Crystal & Space group & Case & Method & Remark & Highest zone-center phonon frequency [cm-1] \\
\hline
C₁₇H₁₃F₃O₅S & P1̄ & 2 GPa & HSE06+D3(BJ) & doubtful: the cell isn't fully relaxed; without LO-TO splitting & 3295 \\
InGaScBN₄ & Pm & - & PET-OMat-S (machine-learned potential) & without LO-TO splitting & 1003 \\
rock salt tantalum(IV) carbide & - & (001) plane strained biaxially by +1.6% & DFT (PBEsol) & without LO-TO splitting & 573 \\
SnAgRhTi & F4̄3m & - & HSE06 hybrid DFT & without LO-TO splitting & 195 \\
Nb₃Al & Immm & - & MACE-MPA-0 (machine-learned potential) & without LO-TO splitting & 275 \\
C₁₄H₁₀N₂ & P2₁/c & - & rVV10 & without LO-TO splitting & 3455 \\
Ni₂Ir₃Mo & C2/m & - & DFT (PBEsol) & without LO-TO splitting & 264 \\
AlCoFe & I4mm & - & r2SCAN meta-GGA & doubtful; without LO-TO splitting & 351 \\
Ir₃FeNb₄ & I4/mmm & - & DFT (PBEsol) & without LO-TO splitting & 259 \\
ZnCd₃S₃Te & P3m1 & - & SevenNet-0+D3(BJ) (machine-learned potential) & without LO-TO splitting & 304 \\
CS14 & R-3m & at 1.5 GPa & HSE06+D3 & without LO-TO splitting & 1566 \\
L10 NiFe & P4/mmm & - & SevenNet-0 (machine-learned potential) & without LO-TO splitting & 284 \\